Calculated properties

- reaction Ni(tmeda)Cl2* + SiI3* → Ni(tmeda)Cl* + SiClI3* on Ni-terminated δ-Ni2Si(100) (axes b < a < c), tmeda: tetramethylethylenediamine: harmonic transition-state theory on RPBE//rev-vdW-DF2 (remark: close to its periodic image, so may depend on the cell's size; only an estimate, as no saddle converged; further bonds break past the saddle) log10(k_f/s⁻¹) at 200 °C, per site at unit coverages -2.7, log10(k_f/s⁻¹) at 300 °C, per site at unit coverages 0.2, log10(k_f/s⁻¹) at 400 °C, per site at unit coverages 2.2, 300 °C reverse rate constant per site at unit coverages, log10(k/s⁻¹) 2.6